DFT results

r2SCAN gives Al5As4Sb (I-4) (+1.6% uniaxial strain along [001], other dimensions held) a mean distance to the nearest neighbour of 2.493 Å, a shortest distance from As to its first shell of neighbours of 2.473 Å and a longest distance from As to its first shell of neighbours of 2.488 Å.
PET-OMAD-S (machine-learned potential) predicts that rhombohedral ordered Cd0.8Hg0.2S0.2Te0.8 (R3m) has a volume of 32.3 Å³ per atom.
PBEsol+D3(BJ)-ATM predicts that monoclinic KNaYScTe4 (P2/m) (remark: doubtful) has a mean electronic relative permittivity of 8.479 and a long-wavelength refractive index (mean over directions) of 2.912.
BEEF-vdW predicts that orthorhombic YZrPd2 (Amm2) has a density of states within about 0.2 eV of the Fermi level of 0.748 states/eV per atom and a mean Fermi velocity of 3.323 10⁵ m/s.